## bare Ta(110), etch step ClF3(g) → Cl (on 3 Ta) + 3 F (each on 3 Ta) (ClF3 breaking its Cl-F bond), 1.23 nm² cell
RPBE//r2SCAN+rVV10 results
remark: not checked against measurements
energy of reaction, separated reactants to product: -13.39 eV

## Si(100)-(2×1), with one H on each dimer atom, etch step (*Si)SiF3 + F2(g) → *SiF + SiF4(g) (F2 breaking the last Si-Si back bond; once the site has reacted with 2 HF), 1.18 nm² cell
ωB97M-V//r2SCAN+rVV10 results
remark: not checked against measurements
energy change of reaction, separated reactants to products after desorption: -8.07 eV

## bare Ru(0001), reaction RuCp2 → C10H9Ru* + H* (by C-H scission; RuCp2 = bis(cyclopentadienyl)ruthenium) at a full inhibitor layer of (dimethylamino)trimethylsilane (bound by SiMe3(NMe2) → SiC5H14N* + ½ H2; 1.9 per nm²), 1.57 nm² cell
rev-vdW-DF2//r2SCAN+rVV10 results
remark: not checked against measurements; the inhibitors move aside, over an unknown barrier
adsorbed-product state energy with respect to the isolated reactants: -0.85 eV

## SiH4* → SiH3* + H* on the Mo/Si-terminated (110) surface of tetragonal MoSi2
r2SCAN+rVV10//rev-vdW-DF2 results
remark: not checked against measurements
ΔE of reaction with adsorbates at infinite separation: 0.13 eV

## hydrogenated amorphous silicon carbonitride (SiCN:H) with 39% H (modelled as Si36N22C28H54), reaction Si-CH3 + H2O → Si-OH + CH4 of one molecule with one Si-CH3 bond, at one 1.86 Å bond picked for a low transition state, with the attacked Si bonded to 3 N and 1 C, and the leaving C to 3 H and 1 Si at angles of 109°, 112° and 113° to the bond
PBE0-D3(BJ) on r2SCAN+rVV10 geometries results
remark: the same calculation in r2SCAN+rVV10 missed its lab check on reaction energies; the glass is a bond-switching model
ΔE_rxn (vs. free molecule + empty glass, by-product removed to the gas phase, negative = favourable): -1.07 eV

## ZnF2 (110) surface, ligand transfer F* + HBr → Br* + HF, which hands Br to a top Zn atom (originally bonded to 5 F), 1.65 nm² cell
HSE06-D3(BJ)//r2SCAN+rVV10 results
remark: not checked against measurements
energy change of reaction, separated reactants to products after desorption: -0.40 eV
ΔE from separated reactants to adsorbed products, prior to desorption: -1.02 eV
ΔE_des of the gaseous product: 0.62 eV
reaction energy with the surface in its lowest-energy configuration found, separated reactants to separated products: -0.50 eV

## borophosphosilicate glass with three B and two P to 14 Si (modelled as Si28B6P4O75), reaction B-O + H2O → B-OH + H-O of one molecule with one B-O bond, at one 1.36 Å bond picked for a low product, with the attacked B bonded to 3 O, and the leaving O to 1 B and 1 Si at an angle of 149° to the bond
r2SCAN on r2SCAN+rVV10 geometries results
remark: the same calculation in r2SCAN+rVV10 missed its lab check on reaction energies; the glass is a bond-switching model; other bonds change too
ΔE_rxn (vs. free molecule + empty glass, negative = favourable): -0.73 eV

## the reaction Ti(N(CH3)2)CpN* → TiCpN* + N(CH3)2* on N/Ti-terminated TiN(100)
RPBE//rev-vdW-DF2 results
remark: this method puts whole depositions too far uphill
ΔE of reaction with adsorbates at infinite separation: 0.89 eV